Computed values

| Crystal | Space group | Theory | Result |
|---|---|---|---|
| CaLa3Ni8 intermetallic | R3m | r²SCAN | (ρλ)_max (worst transport axis) 21.9 ×10⁻¹⁶ Ω m² |
| Sc2Ni3Ru intermetallic | P6_3/mmc | r²SCAN | (ρλ)_max (worst transport axis) 15.9 ×10⁻¹⁶ Ω m²; current spin polarisation P 19 % |
| YScNi2 intermetallic | Amm2 | r²SCAN | (ρλ)_max (worst transport axis) 22.5 ×10⁻¹⁶ Ω m² |
| Au2SbTe2 | P-3m1 | r2SCAN+rVV10 | (ρλ)_max (worst transport axis) 13.4 ×10⁻¹⁶ Ω m² |
| vanadium molybdenum germanide (V12MoGe3) | Pmmm | r²SCAN | (ρλ)_max (worst transport axis) 19.5 ×10⁻¹⁶ Ω m² |
| Mn3Pd4Pt | Cmmm | r²SCAN | (ρλ)_max (worst transport axis) 16.2 ×10⁻¹⁶ Ω m²; current spin polarisation P 19 % |
| CrTeSe | C2/m | r2SCAN+rVV10 | (ρλ)_max (worst transport axis) 36.1 ×10⁻¹⁶ Ω m²; current spin polarisation P -1 % |
| Mg3Ga2Al3 intermetallic | P6_3/mmc | r²SCAN | (ρλ)_max (worst transport axis) 23.6 ×10⁻¹⁶ Ω m² |
| Sc6Ir5Cu intermetallic | Cmmm | r²SCAN | (ρλ)_max (worst transport axis) 20.9 ×10⁻¹⁶ Ω m² |
| LaY2Bi3 intermetallic | P-3m1 | r2SCAN+rVV10 | (ρλ)_max (worst transport axis) 93.5 ×10⁻¹⁶ Ω m² |
| Y2MnAg intermetallic | P4/mmm | r²SCAN | (ρλ)_max (worst transport axis) 14.5 ×10⁻¹⁶ Ω m²; current spin polarisation P 43 % |
| silver nickel telluride (AgNi2Te3) | P-3m1 | r²SCAN | (ρλ)_max (worst transport axis) 87.0 ×10⁻¹⁶ Ω m² |